First-principles data

ωB97X-D3(BJ) gives gaseous WO2Et2⁺ (doublet, rearranged, cation of: diethyldioxotungsten) a distance between the closest pair of tungsten and oxygen atoms of 1.685 Å and a distance between the closest pair of tungsten and carbon atoms of 2.078 Å.